Formula & Space group & Theory & Result \\
\hline
Sr3Mg4Pd4 & Immm & DFT (r2SCAN) & shortest Mg–Pd distance 2.77 angstrom; shortest Sr–Pd distance 3.16 angstrom \\
AuMg4PdRh2 & No. 166 & DFT (r2SCAN) & shortest Mg–Pd distance 2.67 angstrom; shortest Mg–Rh distance 2.69 angstrom; shortest Mg–Au distance 2.73 angstrom \\
Pd9SnY2 & No. 123 & DFT (r2SCAN) & nearest-neighbour Pd–Pd distance 2.80 angstrom; shortest Pd–Sn distance 2.80 angstrom; shortest Y–Pd distance 2.89 angstrom \\
As2NaRb2Tl & No. 72 & r2SCAN+rVV10 & shortest Tl–As distance 2.80 angstrom; shortest Na–As distance 3.01 angstrom; shortest Rb–As distance 3.52 angstrom \\
MoPd2Rh & No. 160 & DFT (r2SCAN) & shortest Mo–Rh distance 2.65 angstrom; nearest-neighbour Pd–Pd distance 2.75 angstrom \\
C20H11F2NO2 & P-1 & r2SCAN+rVV10 & shortest C–H distance 1.08 angstrom; shortest C–O distance 1.20 angstrom; shortest C–F distance 1.34 angstrom; shortest C–N distance 1.34 angstrom; nearest-neighbour C–C distance 1.37 angstrom \\
RuSe3Y4 & No. 65 & DFT (r2SCAN) & shortest Y–Ru distance 2.59 angstrom; shortest Y–Se distance 2.89 angstrom \\
Br6K2Po & No. 14 & r2SCAN+rVV10 & shortest Po–Br distance 2.77 angstrom; shortest K–Br distance 3.29 angstrom \\
Ac6ReO12 & R-3 & DFT (r2SCAN) & shortest Re–O distance 1.95 angstrom; shortest Ac–O distance 2.42 angstrom \\
CrNa3Se8V3 & No. 166 & DFT (r2SCAN) & shortest Cr–Se distance 2.56 angstrom; shortest V–Se distance 2.56 angstrom; shortest Na–Se distance 2.95 angstrom \\
C26H26F6N8O6Si & No. 2 & r2SCAN+rVV10 & shortest Si–F distance 1.68 angstrom \\
B12BaSn & No. 225 & DFT (r2SCAN) & nearest-neighbour B–B distance 1.73 angstrom; shortest Ba–B distance 3.11 angstrom; shortest Sn–B distance 3.11 angstrom \\
LuScN2 & R-3m & DFT (r2SCAN) & shortest Sc–N distance 2.29 angstrom; shortest Lu–N distance 2.34 angstrom \\
Y3Mn2Ga9 & Immm & DFT (r2SCAN) & nearest-neighbour Ga–Ga distance 2.52 angstrom; shortest Mn–Ga distance 2.62 angstrom; shortest Y–Ga distance 3.04 angstrom \\
RbSe2Y & No. 166 & r2SCAN+rVV10 & shortest Y–Se distance 2.88 angstrom; shortest Rb–Se distance 3.40 angstrom \\
CTaZr & No. 156 & DFT (r2SCAN) & shortest Ta–C distance 2.19 angstrom; shortest Zr–C distance 2.30 angstrom \\
BaSrFeO4 & Cmcm & r2SCAN+U & shortest Fe–O distance 1.91 angstrom; shortest Ba–O distance 2.62 angstrom; shortest Sr–O distance 2.64 angstrom \\
Al2O3 & No. 11 & DFT (r2SCAN) & shortest Al–O distance 1.71 angstrom \\
RbNb3O6(TeO3)2 & Pbcm & DFT (r2SCAN) & shortest Nb–O distance 1.80 angstrom; shortest Te–O distance 1.87 angstrom; shortest Rb–O distance 2.97 angstrom \\
Sn3Se2I2 & C2/m & r2SCAN+rVV10 & shortest Sn–Se distance 2.78 angstrom; shortest Sn–I distance 3.14 angstrom \\
AuIn2Mg5Pd2 & No. 127 & DFT (r2SCAN) & shortest Mg–Pd distance 2.62 angstrom; shortest Mg–Au distance 2.78 angstrom; shortest Pd–In distance 2.90 angstrom \\
AuLiSe & No. 70 & DFT (r2SCAN) & shortest Au–Se distance 2.43 angstrom; shortest Li–Se distance 2.63 angstrom \\
LaRuZn3 & P21/m & DFT (r2SCAN) & nearest-neighbour Zn–Zn distance 2.49 angstrom; shortest Ru–Zn distance 2.53 angstrom; shortest La–Ru distance 2.76 angstrom \\
Cl6NiPbRb2 & No. 225 & r2SCAN+U+rVV10 & shortest Ni–Cl distance 2.40 angstrom; shortest Pb–Cl distance 2.80 angstrom; shortest Rb–Cl distance 3.68 angstrom \\